Simulation summary

PBEsol run on (1 0 0) Y2RhSi2 surface (No. 127), 13.0 Å thick film finished: workfunction = 3.44 eV
HSE06 run on (0001) TaRh3 surface (No. 194), 4.4 Å thick film finished: workfunction = 4.80 eV
PBEsol run on CaPd2InGa, (100) film, about 9 Å thick (on the ordered crystal's own axes) finished: workfunction = 3.90 eV
LDA run on Zr2NbAg (P4/mmm), (110) surface, 7.2 Å film finished: workfunction = 3.80 eV
BLYP run on ZrAu2, film, in (100) orientation,, thickness ≈ 7 Å finished: workfunction = 3.36 eV
HSE12s run on (11-20) TaCrAlC surface (No. 187), 6.0 Å thick film finished: workfunction = 3.78 eV
PBEsol run on VMo3Ga2C2 (P3m1), (11-20) surface, 6.0 Å film finished: workfunction = 4.03 eV
optB88-vdW run on Mg2Zr2Zn, film, in (001) orientation,, roughly 10 angstroms thick, using the ordered phase's crystallographic axes, outermost magnesium atoms replaced by indium finished: workfunction = 4.30 eV
r2SCAN run on (0 0 1) MgIn2 surface (No. 15), 6.9 Å thick film finished: workfunction = 4.00 eV
optB88-vdW run on (0 1 0) Pt5In surface (No. 65), 17.9 Å thick film finished: workfunction = 5.78 eV
LDA run on Y5NiAu4 (P4/mmm), (110) surface, 7.5 Å film finished: workfunction = 2.90 eV
HSE06 run on Ni2AuCu8 (C2/m), (001) surface, 5.5 Å film finished: workfunction = 4.32 eV